Q: What does HSE06//r2SCAN+rVV10 give for initially bare GaAs(110), after adsorbing 2.2 HF per nm² (1.35 nm² cell) (remark: r2SCAN+rVV10 missed its lab check on level shifts)?
A: The shift of the vacuum level from the unmodified surface, relative to the potential deep in the slab is 0.61 eV.

Task: estimate the rev-vdW-DF2//r2SCAN+rVV10 result for initially bare α-Al2O3(0001), after adsorbing 10.2 HF per nm² (1.37 nm² cell) (remark: a rebuilt layer, which a real surface needn't reach).
Answer: shift of the vacuum level from the unmodified surface, relative to the potential deep in the slab 1.24 eV

Q: What does RPBE//r2SCAN+rVV10 give for the hydroxylated MgO(111) surface (13.1 bridging OH per nm²) after substitution of 1.1 OH per nm² with Cl (surface area of 0.92 nm² per cell)?
A: The shift of the vacuum level from the unmodified surface, relative to the potential deep in the slab is 0.90 eV.

Task: estimate the HSE06//r2SCAN+rVV10 result for bixbyite-type In2O3(111) with 10.1 HCl per nm² adsorbed on the clean surface (surface area of 1.78 nm² per cell) (remark: a rebuilt layer, which a real surface needn't reach).
Answer: shift of the vacuum level from the unmodified surface, relative to the potential deep in the slab 2.20 eV

Task: estimate the r2SCAN+rVV10 result for AlN(10-10), with one OH on each top Al and one H on each top N, after adsorbing 1.1 HCl per nm² (0.93 nm² cell) (remark: the starting surface has a lower form).
Answer: shift of the vacuum level from the unmodified surface, relative to the potential deep in the slab 0.37 eV

Task: estimate the r2SCAN+rVV10 result for 4H-SiC(0001), with one H on each top Si atom, after adsorbing 1.0 O per nm² (surface area of 0.98 nm² per cell) (remark: on the hexagonally stacked one of this polytype's two terraces; this method missed its lab check on level shifts).
Answer: shift of the vacuum level from the unmodified surface, relative to the potential deep in the slab -0.10 eV

Task: estimate the r2SCAN+rVV10 result for the initially bare monoclinic ZrO2 (-111) surface at a HF coverage of 0.8 nm⁻² (surface area of 1.33 nm² per cell).
Answer: shift of the vacuum level from the unmodified surface, relative to the potential deep in the slab -0.09 eV

Q: What does HSE06//r2SCAN+rVV10 give for silicon (100) surface, initially bare with p(2×2) buckled dimers, with 5.1 × 10¹⁴ Br atoms/cm² adsorbed (surface area of 1.18 nm² per cell) (remark: r2SCAN+rVV10 missed its lab check on level shifts)?
A: The shift of the vacuum level from the unmodified surface, relative to the potential deep in the slab is 0.47 eV.

Q: What does r2SCAN+rVV10 give for the rearranged fluorinated β-Ga2O3(010) surface (terminal and bridging F) at an adsorbed HF coverage of 1.5 nm⁻² (surface area of 1.37 nm² per cell) (remark: a rebuilt layer, which a real surface needn't reach)?
A: The shift of the vacuum level from the unmodified surface, relative to the potential deep in the slab is -0.25 eV.

Task: estimate the RPBE//r2SCAN+rVV10 result for initially bare Si0.5Ge0.5(100), with buckled dimers (p(2×2)), after adsorbing 4.9 HF per nm² (surface area of 1.23 nm² per cell) (remark: a rebuilt layer, which a real surface needn't reach; one random arrangement of the alloy; r2SCAN+rVV10 missed its lab check on level shifts).
Answer: shift of the vacuum level from the unmodified surface, relative to the potential deep in the slab 0.50 eV

Task: estimate the RPBE//r2SCAN+rVV10 result for initially bare β-Si3N4(10-10), after replacing 4.5 N per nm² by 3 Cl each (1.32 nm² cell) (remark: a rebuilt layer, which a real surface needn't reach).
Answer: shift of the vacuum level from the unmodified surface, relative to the potential deep in the slab 0.14 eV

Q: What does HSE06//r2SCAN+rVV10 give for reconstructed, F-bearing fluorinated monoclinic HfO2(-111) after substitution of F for O (3.1 O sites per nm², 2 F per site) (surface area of 1.31 nm² per cell) (remark: a rebuilt layer, which a real surface needn't reach)?
A: The shift of the vacuum level from the unmodified surface, relative to the potential deep in the slab is -0.20 eV.

Q: What does HSE06//r2SCAN+rVV10 give for initially clean GaN(10-10) with 3.0 adsorbed HF molecules per nm² (surface area of 0.99 nm² per cell)?
A: The shift of the vacuum level from the unmodified surface, relative to the potential deep in the slab is 1.28 eV.

Task: estimate the r2SCAN+rVV10 result for anatase TiO2(001) bearing 4.7 terminal OH groups per nm², after uptake of 6.2 HCl per nm² (surface area of 1.28 nm² per cell).
Answer: shift of the vacuum level from the unmodified surface, relative to the potential deep in the slab 0.20 eV

Task: estimate the HSE06//r2SCAN+rVV10 result for initially bare InP(110), after adsorbing 8.2 H per nm² (1.47 nm² cell) (remark: r2SCAN+rVV10 missed its lab check on level shifts).
Answer: shift of the vacuum level from the unmodified surface, relative to the potential deep in the slab -0.14 eV

Task: estimate the rev-vdW-DF2//r2SCAN+rVV10 result for bixbyite-type Y2O3(111) with 0.5 HF per nm² adsorbed on the clean surface (surface area of 1.94 nm² per cell).
Answer: shift of the vacuum level from the unmodified surface, relative to the potential deep in the slab -0.15 eV

Task: estimate the RPBE//r2SCAN+rVV10 result for hydroxylated wurtzite ZnO(0001), with 5.6 bridging OH per nm², after replacing 5.5 OH per nm² by Br (1.08 nm² cell) (remark: the polar slab has an unscreened field).
Answer: shift of the vacuum level from the unmodified surface, relative to the potential deep in the slab 2.82 eV

Task: estimate the rev-vdW-DF2//r2SCAN+rVV10 result for a rearranged form of α-cristobalite SiO2(101) with NH2, after replacing 3.7 NH2 per nm² by Cl (surface area of 1.63 nm² per cell) (remark: the surface is metastable, as it has a lower form).
Answer: shift of the vacuum level from the unmodified surface, relative to the potential deep in the slab 1.67 eV

Task: estimate the r2SCAN+rVV10 result for hydroxylated rutile SnO2(110), with 4.7 terminal OH and 4.7 bridging OH per nm², after adsorbing 6.2 HCl per nm² (surface area of 1.29 nm² per cell) (remark: sensitive to the slab's thickness).
Answer: shift of the vacuum level from the unmodified surface, relative to the potential deep in the slab 1.15 eV

Task: estimate the rev-vdW-DF2//r2SCAN+rVV10 result for an F-decorated MoS2 single layer, 1.4 F adatoms per nm² (surface area of 1.40 nm² per cell).
Answer: shift of the vacuum level from the unmodified surface, relative to the potential deep in the slab 0.22 eV

Q: What does HSE06//r2SCAN+rVV10 give for germanium (100) surface, initially bare with p(2×2) buckled dimers, with 0.8 × 10¹⁴ O atoms/cm² adsorbed (surface area of 1.28 nm² per cell) (remark: a rebuilt layer, which a real surface needn't reach; r2SCAN+rVV10 missed its lab check on level shifts)?
A: The shift of the vacuum level from the unmodified surface, relative to the potential deep in the slab is 0.06 eV.